Calculated properties

According to r2SCAN+rVV10, a small electron polaron in AgC3N2H6S in P-1 has a trapping energy of 0.68 eV, a level below conduction band of 2.42 eV and a distortion energy of 1.74 eV.

According to r2SCAN+rVV10 with HSE06 band edges, a P antisite on the Hg site (PHg) in HgNa4P2 in R-3m has a transition level above valence band (+1/0) of 0.45 eV, a transition level below conduction band (+1/0) of 1.13 eV, a transition level above valence band (0/-1) of 1.42 eV and a transition level below conduction band (0/-1) of 0.16 eV.

At the r2SCAN+U level, the (11-20) surface of BaNiF6 in R-3m (ending in 2 F over BaNiF2, from the bulk band edges) shows an ionization potential of 9.43 eV.

According to HSE06 hybrid DFT, a (100)-oriented surface of CrO5Se in P-1 (outermost layer half a layer of O, subsurface Se, O, half a layer of O and O, from the bulk band edges) has an electron affinity of 8.49 eV.

At the r2SCAN with HSE06 band edges level, a Ca antisite on the Cu site (CaCu) in CuCaP in P6_3/mmc shows a transition level above valence band (+1/0) of 0.38 eV and a transition level below conduction band (+1/0) of 0.03 eV.

According to r2SCAN+U+rVV10, VMg2I6 in P-31m has an exfoliation energy of 12.3 meV/Å², an exfoliation energy of 61 meV/atom and a layer ionisation energy of 6.06 eV.

At the HSE06 hybrid DFT level, the (110) surface of LiMn2O4 in C2/m (ending in half a plane of Mn over Li, from the bulk band edges) shows an ionization potential of 4.72 eV.

At the r2SCAN meta-GGA level, a (10-10)-oriented surface of langasite-type Zn3La3Ge2SbO14 (outermost layer O, subsurface La, from the bulk band edges) shows an electron affinity of 2.53 eV.

At the r2SCAN+U level, a random alloy of YTi0.375Al0.625O3 in Pnma shows a volume of 10.8 Å³ per atom.

According to r2SCAN with HSE06 band edges, a substitutional N impurity at the O site (NO) in AgPO3 in P2_1/c (4e site (0.43, 0.63, 0.29)) (remark: further charges may be stable) has a zero phonon line (electron capture at charge 0) of 2.58 eV, a relaxation energy (electron capture at charge 0) of 0.78 eV, a mean phonon energy (electron capture at charge 0) of 65 meV, a classical barrier to nonradiative capture (electron capture at charge 0) of 1.03 eV, an emission peak if radiative (electron capture at charge 0) of 1.80 eV and an emission width at 300 K (electron capture at charge 0) of 0.58 eV.

According to DD-RSH-CAM, O vacancy in Sc11Nb3O24 in P1 (site 1a at 0.47 0.15 0.01) has a transition level above valence band (+2/+1) of 4.55 eV and a transition level below conduction band (+2/+1) of 1.26 eV.

At the r2SCAN with HSE06 band edges level, a substitutional Sm impurity at the Hf site (SmHf) in Ti3HfO8 in P-1 shows a unpaired electrons outside 4f shells (charge +3) of 0.00, a unpaired electrons outside 4f shells (charge +1) of 0.00, a unpaired electrons outside 4f shells (charge 0) of 1 and a unpaired electrons outside 4f shells (charge -1) of 0.00.